First-principles data

According to GGA-PBEsol, monoclinic Ti₃Si₃C₅ [Cm] has a calculated band gap of 0.00 eV.

At the GGA-PBEsol level, orthorhombic MnFeNi₂ [Imm2] shows a total magnetic moment per atom of 0.00 μB/atom.

According to GGA-PBEsol, orthorhombic NiSi [Pmmn] ((100) biaxial strain, ε = -2.4%) has a lowest Γ-point phonon frequency excluding acoustic modes (imaginary reported as negative) of 191.3 1/cm.

According to r2SCAN meta-GGA, orthorhombic BaSrTi₂O₆ [Amm2] ((001) biaxial strain, ε = -1.2%) has a ΔE vs. the undeformed cell of 4.264 meV atom⁻¹ and a half-trace of the in-plane stress tensor (compression negative) of -4.683 GPa.